First-principles data

Within transition-state theory on HSE06-D3(BJ)//r²SCAN+rVV10 with a CCSD(T) cluster correction, the etch step I(g) → I (on the site's own Ge), with the surface's Ge-I parted (the first reaction of I• near the Ge-Si back bond of (*Si)GeI3) on Si(111), with one H on each top Si atom (1.15 nm² cell) (remark: this method missed its lab check on barriers; a barrierless path may exist; another bond may react more easily; its electronic state is in doubt; semilocal DFT tends to lower or remove radicals' barriers) is found to have a log10 of the first-order rate constant in s⁻¹ for reaction of the adsorbed reactant at 25 °C of -8.9, a log10 of the first-order rate constant in s⁻¹ for reaction of the adsorbed reactant at 250 °C of 0.4 and a log10 of the first-order rate constant in s⁻¹ for reaction of the adsorbed reactant at 600 °C of 5.3.

The etch step (*CH2)2(*O)SiF + HF(g) + HF(g) → (*CH2)(*O)SiF2 + *CH3 + HF(g) (HF breaking the Si-C back bond, with a second HF as the proton's relay; CH2 in place of two of the site's O neighbours) on α-cristobalite SiO₂(101) with 4.9 single Si-OH groups per nm² (1.63 nm² surface cell) was studied in transition-state theory on ωB97M-V//r²SCAN+rVV10 with a CCSD(T) cluster correction (remark: r2SCAN+rVV10 missed its lab check on barriers), where its log10 of the first-order rate constant in s⁻¹ for reaction of the adsorbed reactant at 25 °C equals -34.3, its log10 of the first-order rate constant in s⁻¹ for reaction of the adsorbed reactant at 250 °C equals -14.3 and its log10 of the first-order rate constant in s⁻¹ for reaction of the adsorbed reactant at 600 °C equals -3.7.

Within transition-state theory on r²SCAN+rVV10, the etch step (*Ge)GeCl3 + Cl(g) → *Ge• + GeCl4(g) (Cl• breaking the last Ge-Ge back bond; once the site has reacted with 2 Cl2) on Si₀.₅Ge₀.₅(100) (2×1) reconstruction with one Cl on each atom of the dimers (initial bond lengths of one Ge at the site: Ge–Cl 2.17, 2.17 and 2.18 Å, Ge–Ge 2.57 Å, 1.22 nm² surface cell) (remark: this method missed its lab check on barriers; a lower path may exist; includes the strain of a crowded layer; one random arrangement of the alloy; semilocal DFT tends to lower or remove radicals' barriers) is found to have a log10 of the first-order rate constant in s⁻¹ for reaction of the adsorbed reactant at 25 °C of 5.5, a log10 of the first-order rate constant in s⁻¹ for reaction of the adsorbed reactant at 250 °C of 8.4 and a log10 of the first-order rate constant in s⁻¹ for reaction of the adsorbed reactant at 600 °C of 9.9.